Calculated properties

formula	symmetry	system	functional	remark	result
an N dangling bond (backed by two Si) near the interface of Si3N4 on GaN(1-100)	-	3.4 Å into the amorphous Si3N4 from interface 2, total charge 0, reaction: N• + H2 → N-H + H	r²SCAN	one path at one site in one model; the released atom ends up bonded, not free; more than one step, with one saddle converged; not checked against measurements	saddle-point energy relative to the neutral dangling bond and H₂ at infinite separation 0.55 eV
substitutional Nb on the Ru site in amorphous Ru₄₆W₂₈N₂₆	-	average over sites	r²SCAN	not checked against measurements; a learned potential made the glass; only 2 sites gave a value	substitutional formation energy referenced to bulk Nb and bulk Ru -1.31 eV
amorphous InZnO_x (In/Zn = 1/5)	-	Zn atom (bonded to 3 O and 1 H; to 4 O without the defect; 1.88 Å from the defect) at an O vacancy holding one H (charge -1; as H on metal; the missing O was bonded to 4 Zn; nearest metals Zn at 1.9 Å, Zn at 1.9 Å, Zn at 2.0 Å, Zn at 2.5 Å and In at 3.0 Å)	HSE06 on r2SCAN geometries	such values missed their lab check; a learned potential made the glass; it may ionize in a larger cell; metals trap two of the electrons, and in HSE06 such forms are almost never as stable as charge +1	⁶⁷Zn quadrupole coupling constant (C_Q) 29.1 MHz
antipolar orthorhombic (Pbca) Hf0.5Zr0.5O2 with La on 12.5% of the cation sites and compensating vacancies on 3.12% of the O sites	-	clamped to the polar phase's (001) plane at +2% biaxial strain, in its own lowest orientation, one quasi-random Hf14Zr14La4O62 cell	PBEsol	not checked against measurements	calculated band-gap energy (counting any defect levels) 3.70 eV
InMe3 adsorbed on bare tetragonal SrTiO3(001), SrO-ended	-	molecular adsorption, coverage 0.83 nm⁻²	HSE06-D3//r2SCAN+rVV10	not checked against measurements; the real surface's reconstruction is left out	adsorption energy, negative when adsorption is favourable -2.40 eV
bare (0001) surface of β-Si₃N₄ in a reconstructed form	-	one impact of a neutral 25 eV Ar atom, normal impact, 0.1 Å off the highest Si site, straight-line path 0.10 Å from an Si 0.6 Å beneath the top and 1.66 Å from an N at the top, slab temperature 0 K, depth zero at the host's top atom, positive beneath and negative above it	r2SCAN molecular dynamics	one trajectory, not a mean	projectile depth d(t = 56.2 fs) -1.06 angstrom; projectile depth d(t = 75.4 fs) -1.66 angstrom; projectile depth d(t = 95 fs) -2.28 angstrom; projectile depth d(t = 114.5 fs) -2.91 angstrom
Ti₂N	P4₂/mnm, #136	cleavage on the (101) plane, anti-rutile-type structure	r²SCAN	this method missed its lab check; r2SCAN probably overstates the clean faces' magnetism; leaves out plastic flow and lattice trapping	Griffith K_Ic for the least tough crack-front direction 1.37 MPa m^0.5; Griffith K_Ic for the toughest crack-front direction 1.38 MPa m^0.5
the aqueous cleavage of the Si-N bond of Si(OH)3-NH2 (a cluster model of silicon nitride) by HF2⁻	-	no further explicit waters, etchant at 1 mol/L, associative path	ωB97M-V/C-PCM//B3LYP-D4	this method missed its lab check; with so few waters the barrier may be far off; ωB97M-V's Si-N barriers are far below those from measured etch rates	Δ‡G at 25 °C (greatest increase from the reactants or any preceding local minimum) 52.5 kJ mol⁻¹; log10 of the per-bond transition state theory rate in s⁻¹ at 25 °C in 1 M etchant 3.6
epitaxial Cu film lattice-matched in plane to bare cubic TaN(100)	-	-	r2SCAN+rVV10	this method missed its lab check on wetting; includes a change of the substrate itself; a soft, vacancy-free slab, unlike the real crystal	layer-resolved formation energy per atom, ML 3, relative to unstrained bulk metal 0.30 eV
monoclinic HfO2	P21/c	Sr on Hf's site next to interstitial H, charge -1, atom: Sr with 7 O at 2.27 to 2.46 Å and 1 H at 2.76 Å, part of the defect	PBEsol ΔSCF on r2SCAN geometries	such values missed their lab check, which had only other elements	Sr 3d core-level shift with respect to Sr_Hf in the -2 charge state 0.38 eV
InAlP₂	P4̄m2, #115	Nb_In center, each chemical potential set to the energy per atom of the pure element	r2SCAN with HSE06 band edges	not checked against measurements	defect formation energy with E_F halfway between the VBM and CBM 1.15 eV; most stable charge state with the Fermi level at midgap 0.00 e
clean Ru(0001)	-	band of the O-C stretch of CH2 bonded to O and Ru (mixed with the wag of CH2 bonded to O and Ru; one mode per cell) at the reacting site after the step OMe* → H2C=O* + H* (earlier: OMe is adsorbed alone), in-plane cell area of 1.0 nm²	r2SCAN+rVV10	not checked against measurements; the product may have lower forms	out-of-plane IR intensity per cell 2.6 km/mol